formula  method  remark  result
RuAl(110) deposited on W5Si3-type Mo5Si3(101)  r²SCAN+rVV10  -  W_sep 4.27 J m-2; work of adhesion (capped at twice the metal surface energy) 4.27 J m-2; contact angle θ 55 degrees; interface spacing 1.86 Å
Ti2AlC(0001) on top of VTc(110)  r²SCAN+rVV10  -  W_sep 5.31 J m-2; minimum interfacial distance 2.58 Å; contact potential difference Φ(film) − Φ(substrate) -0.03 eV
Ru5Si3(010) on top of CoSi2(111)  r²SCAN+rVV10  -  W_sep 3.58 J m-2; minimum interfacial distance 2.25 Å; contact potential difference Φ(film) − Φ(substrate) -0.64 eV
Pnma LaCrO3(100) on Pm-3m RbAu(110)  r²SCAN+rVV10  -  W_sep 1.03 J m-2; minimum interfacial distance 2.78 Å; interface dipole 1.43 eV
rhombohedral MoS2(0001) on top of cubic HfO2(111)  r²SCAN+rVV10  -  W_sep 0.36 J m-2; minimum interfacial distance 3.10 Å; interface dipole -0.05 eV
Co2FeGa(111) on top of SrMg2Sb2(0001)  r²SCAN+rVV10  this method failed a lab check: work of separation  W_sep 2.26 J m-2
V2AlC(0001) on top of GdAlO3(100)  r²SCAN+rVV10  this method failed a lab check: work of separation  W_sep 2.32 J m-2
NaInSe2(11-20) on top of MgV2O6(001)  r²SCAN+rVV10  -  W_sep 0.55 J m-2; minimum interfacial distance 2.25 Å; interface dipole -0.38 eV
P63/mmc WSe2(0001) on R-3m SrCN2(01-12)  r²SCAN+rVV10  -  W_sep 0.33 J m-2; minimum interfacial distance 3.20 Å; interface dipole 0.21 eV
Co(0001) deposited on In2O3(110) (bixbyite type)  r²SCAN+rVV10  this method failed a lab check: a work of adhesion's change between two substrates  W_sep 2.00 J m-2; work of adhesion (capped at twice the metal surface energy) 2.00 J m-2; contact angle θ 102 degrees
c-BN(110) on top of La2O2Te(103)  r²SCAN+rVV10  -  W_sep 0.78 J m-2; minimum interfacial distance 1.42 Å; interface dipole 0.94 eV
Ti(10-10) on top of Ti2InN(10-10)  r²SCAN+rVV10  -  W_sep 3.06 J m-2; minimum interfacial distance 2.20 Å; contact potential difference Φ(film) − Φ(substrate) 0.10 eV
BaSnO3(100) on top of tetragonal ZrO2(001)  r²SCAN+rVV10  -  W_sep 1.47 J m-2; minimum interfacial distance 1.98 Å; interface dipole -0.93 eV
Ag(001) deposited on Ti-terminated 312 MAX-type Ti3SiC2(0001)  r²SCAN+rVV10  -  W_sep 3.05 J m-2; work of adhesion (capped at twice the metal surface energy) 2.59 J m-2; contact angle θ 0 degrees; interface spacing 2.31 Å
ScPd3(100) on top of Ba2In2O5(100)  r²SCAN+rVV10  this method failed a lab check: work of separation  W_sep 2.74 J m-2
Ca2ZnN2(001) on top of GeS(001)  r²SCAN+rVV10  -  W_sep 1.13 J m-2; minimum interfacial distance 1.86 Å; interface dipole -2.51 eV
BaSiO3(001) on top of BAs(110)  r²SCAN+rVV10  -  W_sep 0.68 J m-2; minimum interfacial distance 1.44 Å; interface dipole -2.14 eV
Cu(001) deposited on TaN(10−11) (ε-TaN type)  r²SCAN+rVV10  -  W_sep 2.75 J m-2; work of adhesion (capped at twice the metal surface energy) 2.75 J m-2; contact angle θ 69 degrees; interface spacing 1.60 Å
P4/nmm LaOF(001) on F-43m SiC(110)  r²SCAN+rVV10  -  W_sep 1.96 J m-2; minimum interfacial distance 1.72 Å; interface dipole -2.41 eV
Fm-3m Pd(110) on Pm-3m YbIn(110)  r²SCAN+rVV10  -  W_sep 3.86 J m-2; minimum interfacial distance 2.66 Å; contact potential difference Φ(film) − Φ(substrate) 1.28 eV
Ba2PbO4(001) on top of KNdTe2(10-14)  r²SCAN+rVV10  -  W_sep 0.70 J m-2; minimum interfacial distance 2.12 Å; interface dipole -2.69 eV
Fm-3m HfN(100) on Pm-3m VRh3(110)  r²SCAN+rVV10  -  W_sep 3.66 J m-2; minimum interfacial distance 2.08 Å; contact potential difference Φ(film) − Φ(substrate) -2.01 eV
Ta2Si(112) on top of Al4C3(0001)  r²SCAN+rVV10  this method failed a lab check: work of separation  W_sep 2.11 J m-2
R-3m NaLuS2(0001) on Cmc21 K2Se3(110)  r²SCAN+rVV10  -  W_sep 0.56 J m-2; minimum interfacial distance 2.80 Å; interface dipole -1.19 eV
WS2(0001) on top of YOF(0001)  r²SCAN+rVV10  -  W_sep 0.27 J m-2; minimum interfacial distance 2.91 Å; interface dipole 0.01 eV
Fd-3m LaPt2(111) on P63/mmc BaNiO3(10-10)  r²SCAN+rVV10  this method failed a lab check: work of separation  W_sep 3.53 J m-2
Sb2Te(0001) on top of FeNi3(111)  r²SCAN+rVV10  -  W_sep 1.73 J m-2; minimum interfacial distance 2.57 Å; contact potential difference Φ(film) − Φ(substrate) -0.88 eV
YB2(11-20) on top of Ta2B(001)  r²SCAN+rVV10  -  W_sep 3.56 J m-2; minimum interfacial distance 2.22 Å; contact potential difference Φ(film) − Φ(substrate) -1.99 eV
P-31m SrSb2O6(11-20) on Pnma GeS(100)  r²SCAN+rVV10  -  W_sep 0.60 J m-2; minimum interfacial distance 1.70 Å; interface dipole 0.29 eV
BaSnO3(110) on top of cubic HfO2(110)  r²SCAN+rVV10  -  W_sep 1.93 J m-2; minimum interfacial distance 1.99 Å; interface dipole 0.44 eV
Au(001) on O-ended PdCoO2(0001) (delafossite structure)  r²SCAN+rVV10  -  W_sep 1.97 J m-2; work of adhesion (capped at twice the metal surface energy) 1.97 J m-2; contact angle θ 66 degrees; interface spacing 2.14 Å
Fm-3m Ir2P(110) on Fd-3m La2Hf2O7(110)  r²SCAN+rVV10  this method failed a lab check: work of separation  W_sep 1.02 J m-2